Computed values

[PBE] Ti3Pd5 [P4/mmm], Sc replacing Ti (next to 10 Pd and 4 Ti), 1 in 12 (remark: doubtful: it includes the strain energy of another functional's geometry): energy of substitution = -0.45 eV
[SevenNet-l3i5 (machine-learned potential)] YAlPAs [Pmm2], S replacing P, 1 in 8: energy of substitution = -1.38 eV
[r²SCAN] HfZr2N3 [P-3m1], Nb substituting for Zr, 1 in 8: energy of substitution = 1.60 eV
[PBE] ordered Ta0.5Nb0.5Co3 [P4/mmm], W replacing Ta, 1 in 4: energy of substitution = 0.62 eV
[PET-OMat-S (machine-learned potential)] β-TiCl3 [P63/mcm], Zr substituting for Ti, 1 in 6 (remark: doubtful: it includes the strain energy of another functional's geometry): energy of substitution = -0.64 eV
[PBE+D3(BJ)] TaW2MoS8 [P-6m2], N substituting for S (site 4 of 4), 1 in 24: energy of substitution = 1.36 eV
[PBEsol] SnGeTe2 [R3m], Sb substituting for Ge (site 1 of 2), 1 in 8: energy of substitution = 0.51 eV
[PBEsol] SnGe2O6 [C2/c], Bi substituting for Sn, 1 in 4: energy of substitution = 2.43 eV
[LDA] SnSSe [P3m1], Mo replacing Sn (next to 6 S), 1 in 8: energy of substitution = -0.29 eV
[PBEsol] MgZn2O3 [P3m1], Li substituting for Mg (site 1 of 2), 1 in 6: energy of substitution = 3.32 eV
[LDA] body-centered cubic Mo, substitutional vanadium, 1 in 32: energy of substitution = -0.49 eV
[PBEsol] ordered Ge0.75Si0.25 [P63mc], P replacing Ge (next to 4 Ge), 1 in 24: energy of substitution = 0.36 eV
[PET-OMAD-S (machine-learned potential)] MoC [P63/mmc], In replacing Mo, 1 in 18: energy of substitution = 4.19 eV
[MACE-MPA-0 (machine-learned potential)] ordered In0.75Al0.25N [Cm], O replacing N (site 3 of 4), 1 in 16: energy of substitution = -2.73 eV
[vdW-DF-cx] InGa2As3 [Imm2], Si substituting for As (next to 3 Ga and 1 In), 1 in 15 (remark: doubtful: it includes the strain energy of another functional's geometry): energy of substitution = 1.22 eV
[SevenNet-l3i5 (machine-learned potential)] ordered Hf0.5Ti0.5Si2 [P-1], Nb replacing Hf, 1 in 6: energy of substitution = 0.13 eV
[PET-OMat-S (machine-learned potential)] Ga4TeSSe2 [P3m1], Br substituting for S, 1 in 4 (remark: doubtful: it includes the strain energy of another functional's geometry): energy of substitution = 0.44 eV
[SevenNet-l3i5 (machine-learned potential)] aurostibite (AuSb2), Ge replacing Sb, 1 in 16: energy of substitution = 0.22 eV
[PET-OMAD-S (machine-learned potential)] TiMoS4 [P-6m2], P replacing S (next to 3 Ti), 1 in 16 (remark: doubtful: it includes the strain energy of another functional's geometry): energy of substitution = 2.23 eV
[PET-OMat-S (machine-learned potential)] Pb2TiSnO6 [P4mm], Bi replacing Sn, 1 in 4: energy of substitution = 1.99 eV
[PBEsol] Ge2SiN4 [R3m], Ga replacing Ge (4-fold site), 1 in 8: energy of substitution = 0.93 eV
[LDA] rock-salt SnAs [Fm-3m], P substituting for As, 1 in 16: energy of substitution = 0.13 eV
[PBE] HfZr2GeO8 [Pm], Nb replacing Zr (site 1 of 2), 1 in 4 (remark: doubtful: it includes the strain energy of another functional's geometry): energy of substitution = 3.16 eV
[PBE] ordered Hf0.25Zr0.75O2 [Pmm2], F replacing O (site 6 of 6), 1 in 16 (remark: doubtful: it includes the strain energy of another functional's geometry): energy of substitution = 1.61 eV
[r²SCAN+D3(BJ)-ATM] Mg2SnSiN4 [I-4], S replacing N, 1 in 20 (remark: doubtful: it includes the strain energy of another functional's geometry): energy of substitution = 2.17 eV
[PW91] NaInF4 [R-3m], Cd substituting for In, 1 in 4 (remark: doubtful: it includes the strain energy of another functional's geometry): energy of substitution = 3.78 eV
[rev-vdW-DF2] TaMoS2Se2 [P-6m2], Sb replacing S, under -3% of biaxial strain in the (0001) plane (on the ordered crystal's own axes), 1 in 8: energy of substitution = 2.61 eV
[PBE] LiPdGa2 [Fm-3m], Ge replacing Ga, 1 in 16: energy of substitution = 0.42 eV
[PBEsol+SOC] SnSi2Ge3 [Pmn21], Al replacing Si (site 1 of 2), 1 in 8 (remark: doubtful: it includes the strain energy of another functional's geometry): energy of substitution = 0.15 eV
[PBEsol] MgCuAl2 [Cmcm], Co substituting for Cu, 1 in 8: energy of substitution = -0.39 eV
[PBE] TaNbO5 [P2/m], P replacing O (next to 2 Nb), 1 in 20: energy of substitution = 6.78 eV
[MACE-MPA-0 (machine-learned potential)] Pt3Ni5Si8 [Pm], Fe replacing Ni (site 5 of 5), 1 in 10: energy of substitution = -0.01 eV